Calculated properties

formula & space group & functional & HSE06 electron affinity of the most stable surface [eV] \\
\hline
rhombohedral KOsF6 (11-20) surface & R-3 & HSE06, with the vacuum from r2SCAN+rVV10 & 5.37 \\